DFT results

With OFR2, we obtain for Li2WF6 [P-31m] (P-31m order with 33% unlike pairs) (remark: doubtful: the average over energy may be far from the value at the Fermi level itself, and can even change the other way) a density of states within about 0.4 eV of the Fermi level of 0.592 states/eV per atom.
Calculations on RhCuF6 [C2/m] (C2/m order with 100% unlike pairs) with LDA yield a density of states within about 0.4 eV of the Fermi level of 0.729 states/eV per atom, a spin polarisation near the Fermi level of -70.87 % and a largest spin moment on one atom of 0.674 μB.
Calculations on trigonal Pd$_9$FeMn$_2$ [P$\bar{3}$m1] with HSE06 yield a density of states within about 0.4 eV of the Fermi level of 0.476 states/eV per atom, a spin polarisation near the Fermi level of -49.73 % and a largest spin moment on one atom of 4.441 μB.
With rVV10, we obtain for triclinic C$_{12}$H$_8$N$_2$Te$_4$ [P$\bar{1}$] a density of states within about 0.4 eV of the Fermi level of 0.105 states/eV per atom.
Calculations on rhombohedral NbSi$_6$C$_3$Ge$_4$ [R3m] with GFN1-xTB (tight binding) yield a density of states within about 0.4 eV of the Fermi level of 0.532 states/eV per atom.
Calculations on monoclinic Sn$_4$S$_6$TeSe [Pm] with vdW-DF2 yield a density of states within about 0.4 eV of the Fermi level of 0.295 states/eV per atom.
Calculations on trigonal CuGe$_4$ [P3$_1$21] with r²SCAN+rVV10 yield a density of states within about 0.4 eV of the Fermi level of 0.388 states/eV per atom.
Calculations on CoAgAu5 [R3m] (no spin) with r2SCAN yield a density of states within about 0.4 eV of the Fermi level of 0.744 states/eV per atom and an energy relative to the ferromagnetic start of 834.9 meV per Co atom.
With r2SCAN, we obtain for TaZrTi2O8 [P422] a density of states within about 0.4 eV of the Fermi level of 0.253 states/eV per atom, a spin polarisation near the Fermi level of 88.88 % and a largest spin moment on one atom of 0.445 μB.
With PBEsol, we obtain for BeCu2SnSe4 [Aem2] (remark: doubtful: it relaxed to a cell whose proportions differ from the given one's by over 8%) a density of states within about 0.4 eV of the Fermi level of 0.269 states/eV per atom and an energy relative to the I-4 order of 61.07 meV/atom.
Calculations on SrAuIn [Pnma] (+0.75% biaxial strain in the (001) plane) with r²SCAN+SOC yield a density of states within about 0.4 eV of the Fermi level of 0.469 states/eV per atom.
Calculations on TaWS2Te2 [P3m1] (-3.6% biaxial strain in the (0001) plane) with OFR2 (remark: doubtful: the average over energy may be far from the value at the Fermi level itself, and can even change the other way) yield a density of states within about 0.4 eV of the Fermi level of 0.512 states/eV per atom.